DFT results

When Cs2AsGeH (space group P2_1/m, #11) is calculated with r2SCAN+rVV10, the mean distance from the Cs site to its first shell of neighbours is 2.905 Å.